Compound	Symmetry	Theory	Remark	Density of states within about 0.2 eV of the Fermi level [states/eV per atom]
Ag₂Al	P6̄2m	HISS	doubtful: differences from other cells or methods may come from unequal k-meshes, smearings or other settings	0.230